DFT results

crystal, space group, functional, ΔHf [eV/atom]
Na2Zn9Al8, "R-3m, rhombohedral", r²SCAN, 0.0
RbWSbO6, Ima2, r²SCAN, -2.1